Relaxed structures from a DFT study of the In vacancy at the P core of the 30° Shockley partial in InP (F-43m)

They can include metastable forms and reference structures, such as a clean host or a free molecule. Learned potentials proposed many of the starting structures, and made any amorphous part.

The defect in the dipole's cell (In287P288, charge -3), relaxed in r2SCAN:
575
Lattice="22.3452 -20.4671 0.9988 21.172 20.4671 -0.9253 0 0 16.707" pbc="T T T"
P 13.003 9.781 -0.433
P 17.899 6.407 -0.254
In 27.536 7.203 -0.25
In 15.429 10.625 -0.291
In 29.887 10.622 -0.319
P 15.466 13.193 -0.255
P 25.132 6.36 -0.198
In 20.309 7.236 -0.205
P 20.29 9.794 -0.213
P 27.494 9.753 -0.243
In 22.702 10.636 -0.2
P 22.707 13.192 -0.152
In 17.891 14.044 -0.17
In 25.117 14.045 -0.178
P 17.969 16.604 -0.071
P 25.149 16.595 -0.087
In 20.398 17.473 -0.044
In 15.225 0.523 0.116
P 18.249 -3.817 0.223
In 20.65 -2.984 0.174
In 27.985 -2.988 0.226
P 15.93 -7.216 0.367
P 32.973 -3.743 0.363
In 11.13 -6.585 0.536
In 32.947 -6.326 0.472
P 11.132 -4.115 0.58
In 13.319 -2.778 0.58
P 8.696 -7.323 0.66
In 6.379 -2.995 0.78
In 35.415 -2.927 0.849
P 6.462 -0.446 0.932
In 4.133 0.455 1.02
P 42.969 -0.434 1.11
In 40.576 0.43 1.176
P 4.441 2.999 1.238
P 35.621 -0.394 1.285
In 6.922 3.783 1.273
P 6.949 6.355 1.393
In 35.926 3.89 1.527
In 9.415 7.117 1.53
In 12.731 -0.092 1.558
P 11.942 2.637 1.571
P 35.968 6.439 1.572
In 11.793 10.657 1.637
P 33.521 3.125 1.695
In 14.226 3.789 1.749
P 14.226 6.368 1.724
In 31.141 7.278 1.716
P 28.756 6.375 1.832
In 16.647 7.208 1.821
P 16.648 9.778 1.808
P 31.122 9.815 1.751
P 10.101 -0.644 1.887
P 19.155 2.952 1.915
P 26.42 2.959 1.949
In 28.817 3.817 1.889
P 21.513 6.362 1.889
In 23.921 7.209 1.891
P 23.895 9.767 1.887
In 19.066 10.627 1.873
In 26.302 10.617 1.854
P 19.091 13.19 1.921
P 26.293 13.168 1.901
In 21.507 14.046 1.944
P 31.261 -0.456 1.974
In 21.558 3.799 1.95
P 21.57 16.605 2.043
In 23.989 17.471 2.02
P 16.845 -0.454 2.082
P 24.156 -0.447 2.092
In 19.23 0.382 2.101
In 26.555 0.404 2.06
P 19.534 -17.476 2.307
In 21.947 -16.617 2.255
P 22.009 -14.057 2.343
In 24.432 -13.215 2.336
In 21.975 -6.388 2.345
P 21.906 -3.836 2.263
P 29.227 -3.848 2.347
In 17.043 -2.977 2.334
In 24.317 -2.998 2.263
In 33.506 0.657 2.335
In 17.198 -13.181 2.409
P 24.443 -10.653 2.373
P 17.191 -10.63 2.441
In 19.599 -9.783 2.389
In 26.87 -9.818 2.403
P 26.852 -7.256 2.379
P 19.565 -7.231 2.374
In 29.276 -6.408 2.445
In 31.645 -2.955 2.387
P 31.742 -10.744 2.521
In 14.747 -6.43 2.502
P 14.692 -3.922 2.462
In 12.368 -9.827 2.597
P 12.346 -7.297 2.647
P 34.16 -7.226 2.586
In 9.949 -3.1 2.573
In 7.525 -6.444 2.758
In 36.594 -6.403 2.82
P 7.54 -3.909 2.835
P 36.658 -3.84 2.92
In 7.926 0.355 2.898
In 39.107 -3.006 3.023
P 2.983 -0.436 3.113
P 39.373 -0.454 3.246
In 0.601 0.438 3.171
In 36.981 0.378 3.357
P 8.146 2.897 3.365
P 37.099 2.963 3.581
In 10.661 3.581 3.561
P 10.608 6.217 3.65
In 34.772 7.264 3.684
P 13.001 9.778 3.747
In 32.377 3.98 3.813
P 32.342 6.505 3.809
In 12.99 7.193 3.787
P 15.506 2.93 3.885
P 17.877 6.36 3.922
In 27.55 7.229 3.922
P 27.521 9.782 3.932
In 15.424 10.628 3.884
In 29.924 10.651 3.852
P 15.453 13.198 3.922
P 22.805 2.962 4.043
P 30.032 2.961 3.964
In 17.911 3.79 3.981
In 25.204 3.812 4.028
P 25.147 6.37 3.975
In 20.291 7.208 3.969
P 20.279 9.772 3.963
In 22.692 10.626 3.977
P 22.708 13.187 4.025
In 17.879 14.041 4.01
In 25.119 14.047 3.999
In 30.113 0.381 4.101
P 17.945 16.601 4.119
P 25.179 16.607 4.09
In 20.369 17.468 4.138
P 13.252 -0.507 4.209
P 27.724 -0.46 4.185
P 20.554 -0.439 4.174
In 15.658 0.36 4.189
In 22.943 0.407 4.17
P 23.143 -17.469 4.34
In 25.577 -16.62 4.329
In 18.319 -16.619 4.405
P 25.641 -14.058 4.426
In 20.797 -13.203 4.438
P 23.195 -7.242 4.442
P 25.55 -3.851 4.372
P 18.303 -3.85 4.402
In 20.692 -2.986 4.352
In 27.97 -3.003 4.409
P 18.385 -14.055 4.489
In 28.08 -13.231 4.467
P 28.096 -10.661 4.499
P 20.804 -10.643 4.477
In 23.221 -9.8 4.458
P 30.533 -7.245 4.547
In 18.362 -6.394 4.478
In 25.617 -6.408 4.456
P 32.985 -3.731 4.537
In 13.522 -3.009 4.53
In 16.003 -9.815 4.563
In 30.533 -9.83 4.586
P 15.975 -7.281 4.574
In 32.948 -6.319 4.643
P 13.599 -10.668 4.652
In 11.126 -6.371 4.714
P 8.736 -7.272 4.83
P 11.089 -3.809 4.754
In 6.429 -3.008 4.947
In 35.454 -2.97 5.019
P 6.706 -0.45 5.046
In 33.589 0.65 5.136
In 4.29 0.425 5.159
P 42.887 -0.438 5.302
In 40.499 0.434 5.38
P 4.456 2.983 5.407
In 6.914 3.799 5.434
P 35.839 -0.47 5.489
P 6.942 6.368 5.559
In 35.952 3.897 5.69
In 9.391 7.162 5.697
P 11.845 2.853 5.82
P 35.977 6.444 5.763
In 11.793 10.668 5.809
P 33.565 3.1 5.872
In 14.275 3.76 5.948
P 14.227 6.342 5.897
In 31.139 7.296 5.915
P 31.129 9.833 5.935
In 28.81 3.827 6.03
P 28.757 6.386 6.006
In 16.647 7.202 5.995
P 16.645 9.771 5.979
In 19.065 10.621 6.048
In 26.31 10.62 6.028
P 19.183 2.97 6.087
P 26.416 2.964 6.121
In 21.588 3.813 6.122
P 21.524 6.372 6.063
In 23.933 7.216 6.062
P 23.901 9.773 6.062
P 19.091 13.183 6.093
P 26.3 13.172 6.078
In 21.507 14.043 6.117
P 31.459 -0.384 6.179
P 21.57 16.603 6.209
In 23.985 17.478 6.183
P 16.985 -0.442 6.266
P 24.142 -0.45 6.284
In 19.363 0.416 6.253
In 26.529 0.408 6.261
In 21.931 -16.61 6.432
In 12.146 0.349 6.382
P 19.516 -17.472 6.485
P 22.003 -14.05 6.521
In 24.425 -13.201 6.512
P 24.443 -10.64 6.549
In 21.98 -6.391 6.532
P 21.911 -3.838 6.457
P 29.25 -3.825 6.52
In 17.101 -2.988 6.484
In 24.322 -2.999 6.45
In 17.208 -13.184 6.602
In 19.605 -9.786 6.58
In 26.872 -9.806 6.58
P 19.571 -7.235 6.575
P 26.858 -7.242 6.555
In 29.287 -6.392 6.615
P 14.726 -3.883 6.609
In 31.671 -2.91 6.562
P 31.735 -10.713 6.694
P 17.199 -10.635 6.659
In 12.378 -9.826 6.736
P 12.365 -7.289 6.748
In 14.766 -6.422 6.657
P 34.157 -7.218 6.761
In 7.534 -6.451 6.933
In 9.946 -3.115 6.947
In 36.592 -6.403 7.008
P 7.535 -3.911 7.034
P 36.646 -3.842 7.127
In 39.087 -2.991 7.213
P 3.001 -0.426 7.217
In 0.613 0.438 7.296
In 7.692 0.421 7.253
P 39.316 -0.437 7.471
In 36.923 0.456 7.612
P 8.098 2.953 7.556
P 9.957 -0.631 7.713
P 37.104 3.011 7.773
In 10.583 3.728 7.835
P 10.579 6.317 7.837
In 34.762 7.294 7.865
P 13.005 9.79 7.917
In 32.364 3.906 7.962
P 32.354 6.459 7.977
In 12.999 7.207 7.958
In 29.915 10.652 8.034
P 15.558 2.976 8.081
P 29.997 2.999 8.131
P 17.896 6.388 8.098
In 20.311 7.225 8.146
In 27.552 7.222 8.103
P 20.287 9.784 8.14
P 27.518 9.777 8.109
In 15.432 10.63 8.059
P 15.465 13.196 8.096
In 30.164 0.45 8.211
P 22.815 2.968 8.223
In 17.966 3.828 8.16
In 25.216 3.818 8.208
P 25.147 6.374 8.153
In 22.701 10.63 8.154
P 22.704 13.188 8.201
In 17.89 14.044 8.183
In 25.114 14.041 8.176
P 27.771 -0.44 8.342
P 17.966 16.604 8.284
P 25.139 16.594 8.262
In 20.393 17.473 8.314
P 13.526 -0.488 8.368
P 20.551 -0.43 8.381
In 15.862 0.439 8.356
In 22.944 0.412 8.366
P 23.143 -17.47 8.506
In 25.574 -16.618 8.492
In 20.69 -2.98 8.54
In 18.335 -16.61 8.597
P 25.639 -14.057 8.593
In 20.805 -13.195 8.624
In 28.076 -13.231 8.644
In 23.23 -9.793 8.643
P 23.204 -7.234 8.628
In 25.625 -6.397 8.636
P 18.286 -3.823 8.603
P 25.562 -3.839 8.556
In 27.984 -2.987 8.581
P 18.395 -14.049 8.681
P 28.093 -10.661 8.675
P 20.814 -10.636 8.666
P 30.528 -7.237 8.724
In 18.351 -6.374 8.664
P 32.971 -3.737 8.714
In 13.556 -3.024 8.697
P 13.573 -10.62 8.84
In 15.979 -9.765 8.752
In 30.525 -9.817 8.764
P 15.941 -7.211 8.78
In 32.944 -6.319 8.82
In 11.186 -6.549 8.881
P 11.229 -4.039 8.904
P 8.744 -7.279 9.005
In 6.365 -3.005 9.125
In 35.414 -2.924 9.201
P 6.413 -0.446 9.268
In 4.082 0.462 9.369
P 42.969 -0.435 9.476
In 40.575 0.428 9.535
P 35.621 -0.392 9.64
P 4.417 3.004 9.592
In 6.882 3.819 9.639
P 6.93 6.383 9.75
In 35.93 3.895 9.884
P 35.973 6.445 9.933
In 9.374 7.197 9.91
P 10.001 -0.618 9.96
P 11.898 2.963 9.959
In 11.793 10.68 9.983
P 33.524 3.131 10.051
In 14.316 3.836 10.136
P 14.25 6.401 10.068
In 31.149 7.302 10.072
P 31.136 9.847 10.11
In 28.823 3.829 10.243
P 21.533 6.386 10.243
P 28.767 6.391 10.188
In 16.672 7.236 10.175
In 23.942 7.229 10.243
P 16.658 9.798 10.158
P 23.913 9.787 10.24
In 19.078 10.639 10.227
In 26.322 10.639 10.206
P 26.319 13.193 10.249
P 31.262 -0.452 10.33
P 19.197 2.987 10.272
P 26.426 2.968 10.304
In 21.6 3.827 10.3
P 19.098 13.199 10.274
In 21.515 14.052 10.3
In 26.555 0.411 10.426
In 12.279 0.457 10.35
P 21.579 16.61 10.396
In 23.998 17.476 10.38
P 16.973 -0.402 10.511
P 24.151 -0.438 10.475
In 19.36 0.434 10.47
In 21.947 -16.616 10.612
P 21.904 -3.823 10.647
In 24.32 -2.99 10.63
P 19.536 -17.478 10.664
P 22.013 -14.057 10.699
In 24.435 -13.213 10.694
P 24.448 -10.652 10.728
P 26.855 -7.252 10.734
In 21.977 -6.379 10.713
P 29.228 -3.845 10.702
In 31.646 -2.951 10.741
In 17.081 -2.949 10.693
In 33.507 0.663 10.689
In 17.2 -13.165 10.778
P 17.192 -10.609 10.831
In 19.602 -9.767 10.758
In 26.873 -9.815 10.761
P 19.563 -7.212 10.76
In 29.279 -6.406 10.798
P 31.729 -10.686 10.877
P 34.161 -7.209 10.934
In 14.732 -6.316 10.876
P 14.666 -3.749 10.876
In 9.991 -3.056 10.889
In 12.376 -9.776 10.957
P 12.349 -7.228 11.024
In 7.552 -6.415 11.103
In 36.597 -6.395 11.172
P 7.581 -3.869 11.164
In 7.869 0.418 11.195
P 36.659 -3.834 11.272
In 39.108 -3.004 11.378
P 3.003 -0.433 11.49
In 0.614 0.435 11.535
P 39.373 -0.454 11.604
In 36.982 0.379 11.712
P 8.152 2.931 11.702
P 37.103 2.963 11.935
In 10.624 3.718 12.029
P 10.596 6.317 12.011
In 34.777 7.291 12.036
In 13.001 7.24 12.132
P 13.006 9.814 12.09
In 32.38 3.993 12.166
P 32.349 6.521 12.161
In 15.434 10.646 12.238
In 29.937 10.693 12.211
P 15.563 3.02 12.254
P 30.036 2.969 12.318
In 17.968 3.85 12.34
P 17.903 6.408 12.277
P 25.157 6.382 12.33
In 20.318 7.237 12.327
In 27.559 7.248 12.277
P 20.297 9.797 12.317
P 27.536 9.805 12.286
In 22.71 10.645 12.332
P 15.459 13.212 12.273
P 22.811 2.973 12.402
In 25.212 3.821 12.384
P 22.727 13.204 12.377
In 17.886 14.05 12.364
In 25.141 14.065 12.354
P 25.216 16.623 12.436
P 27.727 -0.456 12.546
In 30.116 0.388 12.457
P 17.952 16.608 12.472
In 20.378 17.47 12.494
P 20.509 -0.411 12.606
P 13.284 -0.206 12.588
In 22.917 0.416 12.554
In 15.739 0.475 12.581
P 23.144 -17.471 12.696
In 25.574 -16.62 12.696
P 25.555 -3.849 12.733
In 20.667 -2.963 12.727
In 18.323 -16.621 12.76
P 18.393 -14.058 12.843
P 25.642 -14.059 12.785
In 20.803 -13.201 12.794
In 28.077 -13.227 12.843
P 20.813 -10.642 12.834
In 23.229 -9.798 12.815
P 23.203 -7.241 12.8
In 25.623 -6.405 12.814
In 18.339 -6.338 12.849
P 18.255 -3.783 12.813
In 27.975 -3.001 12.766
P 28.098 -10.658 12.859
In 15.985 -9.724 12.925
P 30.534 -7.232 12.907
P 32.988 -3.728 12.89
P 13.602 -10.635 13.005
In 30.53 -9.813 12.96
P 15.93 -7.166 12.963
In 32.952 -6.315 13
In 13.428 -2.796 12.959
In 11.119 -6.257 13.088
P 11.035 -3.666 13.136
P 8.749 -7.223 13.187
In 6.474 -2.986 13.307
In 35.455 -2.968 13.374
P 6.808 -0.436 13.413
In 4.364 0.417 13.525
In 33.591 0.654 13.488
P 42.898 -0.437 13.663
In 40.507 0.432 13.736
P 35.838 -0.469 13.843
P 4.47 2.98 13.762
In 6.929 3.78 13.815
P 6.955 6.357 13.918
In 35.953 3.902 14.04
P 11.944 2.737 14.067
P 35.979 6.45 14.109
In 9.4 7.168 14.102
P 33.566 3.105 14.222
P 14.229 6.407 14.231
In 11.796 10.669 14.17
P 12.111 0.554 14.298
In 14.282 3.832 14.308
In 31.141 7.31 14.266
P 16.655 9.796 14.333
P 31.131 9.849 14.288
P 19.178 2.987 14.449
In 28.809 3.832 14.384
P 21.527 6.377 14.421
P 28.759 6.391 14.359
In 16.657 7.228 14.353
In 23.935 7.222 14.416
P 23.909 9.781 14.416
In 19.075 10.637 14.403
In 26.317 10.637 14.382
P 19.102 13.198 14.446
P 26.316 13.19 14.433
P 31.465 -0.384 14.532
P 26.414 2.966 14.478
In 21.585 3.814 14.481
In 21.519 14.053 14.47
In 24.012 17.482 14.535
P 24.131 -0.447 14.649
In 26.521 0.41 14.617
P 21.59 16.612 14.56
In 19.2 0.429 14.671
P 19.52 -17.475 14.838
In 21.936 -16.615 14.79
P 21.903 -3.833 14.812
In 24.314 -2.998 14.804
P 16.762 -0.334 14.796
P 22.008 -14.055 14.875
In 17.206 -13.171 14.941
In 24.429 -13.205 14.872
P 24.449 -10.645 14.904
In 19.605 -9.774 14.925
In 26.877 -9.809 14.942
P 19.566 -7.223 14.919
P 26.865 -7.244 14.911
In 21.976 -6.385 14.883
P 29.256 -3.824 14.876
In 16.981 -2.886 14.88
In 31.676 -2.91 14.917
P 17.197 -10.619 14.985
In 29.291 -6.391 14.978
In 14.695 -6.233 15.048
P 31.737 -10.709 15.062
In 12.376 -9.784 15.081
P 12.345 -7.242 15.099
P 34.16 -7.217 15.117
P 14.565 -3.664 15.093
In 7.549 -6.403 15.3
In 36.594 -6.401 15.364
P 7.576 -3.865 15.397
In 9.961 -2.898 15.411
P 36.648 -3.841 15.48
In 39.09 -2.99 15.566
P 3.04 -0.425 15.57
In 0.645 0.435 15.648
In 7.881 0.348 15.67
P 39.314 -0.437 15.823
P 8.143 2.918 15.899
In 36.922 0.457 15.964
P 37.102 3.012 16.123
In 10.68 3.528 16.196
P 10.617 6.19 16.167
In 34.759 7.292 16.208
In 32.362 3.904 16.312
P 32.352 6.456 16.325
In 12.989 7.194 16.316
P 10.168 -0.499 16.356
P 15.54 3.071 16.406
P 29.996 2.997 16.482
In 17.943 3.843 16.513
In 30.167 0.449 16.561
P 22.797 2.959 16.583
In 25.199 3.804 16.565
P 20.494 -0.434 16.735
P 27.775 -0.441 16.688
In 22.895 0.403 16.717
P 23.154 -17.472 16.861
In 18.334 -16.611 16.944
In 25.588 -16.627 16.852
P 25.646 -14.064 16.949
P 25.566 -3.843 16.902
P 18.393 -14.051 17.018
In 20.803 -13.199 16.971
In 28.088 -13.247 17.003
P 28.099 -10.673 17.033
P 20.814 -10.641 17.006
In 23.23 -9.796 16.991
P 23.206 -7.239 16.972
In 18.333 -6.362 17.001
In 25.626 -6.4 16.986
In 15.972 -9.764 17.071
In 30.531 -9.828 17.135
P 30.531 -7.245 17.085
P 13.568 -10.624 17.174
